* HfN (Fm-3m), C trapped at a vacancy of N, C next to 6 Hf: RPBE on rescaled r2SCAN geometries (remark: not checked against measurements) Eb of interstitial C to the vacancy (no ZPE, Eb > 0 for attraction) 5.82 eV, trapping energy of interstitial carbon at the vacancy (positive if trapping is favourable, including r2SCAN zero-point energy) 5.83 eV
* TaB2 (P6/mmm, No. 191), C at a vacancy trap on the Ta sublattice, C with 3 B in its coordination shell, host B pushed out of the lattice sites: r2SCAN+rVV10 on rescaled r2SCAN geometries (remark: not checked against measurements; the real crystal is probably full of vacancies, unlike this ideal one) Eb of interstitial C to the vacancy (no ZPE, Eb > 0 for attraction) 1.03 eV, trapping energy of interstitial carbon at the vacancy (positive if trapping is favourable, including r2SCAN zero-point energy) 1.04 eV
* WSi2 (I4/mmm, No. 139), C at a vacancy trap on the Si sublattice, C with 1 Si and 4 W neighbors: r2SCAN (remark: not checked against measurements) Eb of interstitial C to the vacancy (no ZPE, Eb > 0 for attraction) 2.92 eV, Eb of interstitial C to the vacancy (with ZPE, Eb > 0 for attraction) 2.98 eV